Computed values

Calculations on hexagonal Laves phase Mn2Co3Ge (space group P63/mmc) with PBEsol+DMFT yield a largest persistent d-electron local moment in the paramagnet of 3.622 Bohr magnetons and a max. instantaneous d moment of 3.765 Bohr magnetons.
Calculations on TiV3In2Si2 (space group P3m1) with PBEsol yield a net magnetic moment μ of 0.0 μB/atom.
With HSE06, we obtain for Cd2Zn3Se3Te2 (space group Cm) (on the lattice of Mg2Zn3Se3Te2) a calculated minimum vertical band gap of 1.694 eV.
Calculations on Pt5Pd2Zn (space group I4/mmm) with PBEsol+DMFT yield a calculated electronic band gap of 0.0 eV.
With LDA, we obtain for C5H8BrIN2OTe (space group P-1) (remark: doubtful) a m_h* (harmonic average over directions) of 3.365 mₑ.
Calculations on Ca3Cu3Ga6Sn2Si (space group C2) (at 6 GPa) with LDA yield a DOS within ~0.4 eV of E_F of 0.224 states/eV per atom.
With HISS+SOC, we obtain for Zr3TiC2Ga2 (space group P3m1) a DOS within ~0.2 eV of E_F of 0.231 states/eV per atom.
With r2SCAN, we obtain for Co3Zn2Pb (space group P-3m1) an average volume per atom of 13 A^3/atom.
Calculations on SrCu2O3 (space group Cmmm) (+3% uniaxial strain along [001]) with LDA yield a DOS within ~0.2 eV of E_F of 0.305 states/eV per atom.
With PBEsol, we obtain for LiNbRuGe (space group F-43m) an ε_s of 43.
With r2SCAN, we obtain for NaSe (space group Cmce) (remark: doubtful: it relaxed to a cell whose proportions differ from the given one's by over 8%) a G_H of 9.04 GPa, a Hill-averaged Young's modulus of 23.55 GPa, a Voigt-Reuss-Hill Poisson ratio ν_VRH of 0.303, a longitudinal wave velocity of the polycrystalline aggregate of 3.060 km/s and a polycrystalline shear wave velocity of 1.626 km/s.
Calculations on Ti6ZnSn (space group P4/mmm) (-0.75% biaxial strain in the (001) plane) with PBEsol yield a DOS within ~0.2 eV of E_F of 1.006 states/eV per atom, an E_strained − E_unstrained of 1.110 meV atom⁻¹ and an average in-plane stress (tensile positive) of -1.246 GPa.
Calculations on Co2NiSn (space group P4/mmm) with HSE06 (remark: doubtful: it includes the strain energy of another functional's geometry) yield a heat of formation of 0.0 eV atom⁻¹.
Calculations on CaPt2AlSn (space group P4/nmm) (+2% uniaxial strain along [110]) with vdW-DF3-opt2 yield a DOS within ~0.2 eV of E_F of 0.562 states/eV per atom, an E_strained − E_unstrained of 0.565 meV atom⁻¹ and a stress along the uniaxial loading direction (positive for tension) of 0.494 GPa.
Calculations on Fe2Ni3Cu (space group P4/mmm) (+1.5% biaxial strain in the (110) plane) with r2SCAN yield a DOS within ~0.2 eV of E_F of 0.620 states/eV per atom, a spin polarization ratio near the Fermi energy of -56.69 % and a largest local magnetic moment (spin contribution) of 2.878 Bohr magnetons.
Calculations on In2Te (space group Cmcm) with rev-vdW-DF2 yield a DOS within ~0.2 eV of E_F of 0.444 states/eV per atom.